DFT results

a-InGaZnO4 (low density, 5.53 g/cc), In atom (neighbours O at 2.04, 2.05, 2.05 and 2.16 Å; nearest metal Zn at 3.21 Å; 2.32 Å from the defect) at an O vacancy (charge +2; the missing O was bonded to 3 In and 1 Ga; nearest metals Ga at 2.1 Å, In at 2.3 Å, In at 2.6 Å, In at 2.6 Å and Ga at 3.3 Å) | HSE06 on r2SCAN geometries (remark: such values missed their lab check, which had only other elements; a learned potential made the glass; includes a lasting rearrangement of the glass) | C_Q(¹¹⁵In) -250 MHz | EFG asymmetry parameter η 0.80